DFT results

| formula | case | functional | remark | molecular adsorption energy (negative if bound) [eV] |
|---|---|---|---|---|
| clean (110) facet of W | MoCl5 adsorbed on a full inhibitor layer of butanethiol (bound by BuSH → C4H9S* + ½ H2; 6.1 per nm²), less one molecule per cell,, 1.48 nm² supercell | r2SCAN+rVV10 | not checked against measurements; it binds more strongly between the inhibitors; the adsorbed precursor is ionized, so this holds only at about one per cell; the reference layer relaxed to a lower form | -2.20 |
| TiN(100) (clean surface) | H2O adsorbed on a full inhibitor layer of butylphosphonic acid (bound by BuPO3H2 → PC4H10O3* + ½ H2; 5.6 per nm²), 1.78 nm² supercell | rev-vdW-DF2//r2SCAN+rVV10 | r2SCAN+rVV10 missed its lab check on layers' densities and losses; its electronic state is in doubt | -0.12 |
| clean (0001) facet of Ru | tris(acetylacetonato)ruthenium adsorbed on a full inhibitor layer of butanethiol (bound by BuSH → C4H9S* + ½ H2; 5.7 per nm²), less one molecule per cell,, 1.57 nm² supercell | rev-vdW-DF2//r2SCAN+rVV10 | not checked against measurements | -0.81 |
| amorphous SiO2 surface with an OH density of 4.1 nm⁻² | tricarbonyl(trimethylenemethane)ruthenium adsorbed on a full inhibitor layer of octylphosphonic acid (bound by OctPO3H2 + OH* → PC8H18O3* + H2O; 4.1 per nm²), 1.45 nm² supercell | ωB97M-V//r2SCAN+rVV10 | not checked against measurements; one patch of a glass that a learned potential made; the slab has a lower form | -0.66 |
| OH-terminated monoclinic HfO2(-111) (2.3 terminal and 2.3 bridging OH nm⁻²) | bis(ethylcyclopentadienyl)ruthenium adsorbed on a full inhibitor layer of aniline (bound by aniline + OH* → C6H6N* + H2O; 4.6 per nm²), less one molecule per cell,, 1.31 nm² supercell | r2SCAN+rVV10 | not checked against measurements | -0.82 |
| clean (111) facet of Cu | HfCl4 adsorbed on a full inhibitor layer of FC6H4NH2 (bound by FC6H4NH2 → C6H5NF* + ½ H2; 5.4 per nm²), 1.48 nm² supercell | optB88-vdW//r2SCAN+rVV10 | not checked against measurements | -0.56 |
| a-Si3N4 with 4.3 NH2/nm² and 4.3 NH/nm² | (cyclopentadienyl)tris(dimethylamido)hafnium adsorbed on a full inhibitor layer of octylphosphonic acid (bound by OctPO3H2 + NH2* → PC8H18O3* + NH3; 4.3 per nm²), less one molecule per cell,, 1.16 nm² supercell | rev-vdW-DF2//r2SCAN+rVV10 | not checked against measurements; one patch of a glass that a learned potential made; the reference layer relaxed to a lower form; the slab has a lower form | -0.63 |